Task: estimate the DD-PBE0 on HSE06 geometries result for Cr on Si's site in Si2N2O in Cmc21 (charge -2, spin 2, about C1 symmetry, nucleus: Cr with 1 O at 1.90 Å and 3 N at 1.97 to 2.10 Å, part of the defect and with the most spin) (remark: transition-metal guests' couplings missed their lab check; the orbital term is left out, and may be large).
Answer: Fermi contact hyperfine coupling of ⁵³Cr 25.8 MHz and axial part (A∥ − A_iso)/2 of the ⁵³Cr hyperfine tensor -4.98 MHz

Q: What does DFT-HSE06 give for the (Cr_i–Au_Si) defect complex in diamond cubic silicon in No. 227 (charge 0, spin 3/2, about C3v symmetry, nucleus: Cr with 9 Si at 2.51 to 2.75 Å and 1 Au at 2.61 Å, part of the defect and with the most spin) (remark: transition-metal guests' couplings missed their lab check; may be spin-contaminated; sensitive to the k-mesh; the orbital term is left out, and may be large)?
A: The Fermi contact hyperfine coupling of ⁵³Cr is 15.3 MHz and the axial part (A∥ − A_iso)/2 of the ⁵³Cr hyperfine tensor is 0.46 MHz.

Q: What does DFT-HSE06 give for the Cr_Hf defect in HfZrO4 (HZO) in No. 7 (polar orthorhombic phase, Hf and Zr in alternate (001) planes, charge -2, spin 2, about C1 symmetry, nucleus: Cr with 5 O at 2.05 to 2.28 Å, part of the defect and with the most spin) (remark: transition-metal guests' couplings missed their lab check; the orbital term is left out, and may be large)?
A: The Fermi contact hyperfine coupling of ⁵³Cr is 26.0 MHz and the axial part (A∥ − A_iso)/2 of the ⁵³Cr hyperfine tensor is -6.17 MHz.